Computed values

With DFT (PBE), we obtain for a Ni(Co) center (next to 9 Co and 3 Ru) in RuRh₂Co₃ (space group #156) (16.7% Ni doping) a mean density of states in a window of roughly ±0.4 eV centred on E_F of 1.235 states/eV per atom, an electron spin polarization in an energy window around E_F of -18.24 %, a net spin magnetic moment per cell of 9.611 μ_B and a largest atomic spin magnetic moment of 1.780 μ_B.
Calculations on ordered LuTa₀.₅Nb₀.₅O₄ (space group #3) with DFT (PBE) yield a volume of 12.2 Å^3/atom.
Calculations on the ordered Ga₀.₂Al₀.₈P₀.₈As₀.₂(112̄0) surface (space group #160) (t_film = 3.9 Å) with DFT-LDA yield a conduction band minimum below the vacuum level of 3.98 eV.
With DFT (PBEsol), we obtain for NbSi2C3 (space group I-4m2) a mean density of states in a window of roughly ±0.4 eV centred on E_F of 0.376 states/eV per atom.
With DFT (PBE), we obtain for a two-dimensional crystal of PdNb₂S₃Se₃ (space group #8) (1 monolayer) a mean density of states in a window of roughly ±0.2 eV centred on E_F of 0.173 states/eV per atom.
With revPBE+D3(BJ), we obtain for Cl substituting for S (next to 3 In) in InGaSSe (space group P3m1) (1 in 8) (remark: doubtful: it includes the strain energy of another functional's geometry) an energy of substitution of 0.68 eV.
With r2SCAN+D3(BJ)-ATM, we obtain for an In(Cd) center in CdZn₅STe₅ (space group #156) (1 of 4 replaced) (remark: doubtful: the moment doesn't fit the electron count, so bands are partly filled on this k-mesh) a net spin magnetic moment per cell of 0.775 μ_B and a largest atomic spin magnetic moment of 0.128 μ_B.
Calculations on a Li(Cu) center (next to 9 Cu and 3 Ni) in NiAgCu₂ (space group #11) (12.5% Li doping) with DFT (r2SCAN) yield a mean density of states in a window of roughly ±0.4 eV centred on E_F of 0.556 states/eV per atom.
Calculations on a Bi(Mo) center in TiMoSe₄ (space group #187) (1 of 4 replaced) with PBE+D3(BJ) yield an energy of substitution of 4.11 eV.
Calculations on a sheet of InGaS2 (space group R3m) (2 layers) with DFT-LDA yield a hole effective mass (harmonic mean over directions) of 3.261 m₀.
With revPBE, we obtain for the (100) surface of ZrTiCoSi2 (space group I-4m2) (7.5 Å film) a calculated VBM–CBM gap of 0.00 eV.
Calculations on the (110) surface of SnGeO4 (space group I41md) (9.2 Å film) with HSE06@PBE yield a calculated VBM–CBM gap of 3.38 eV.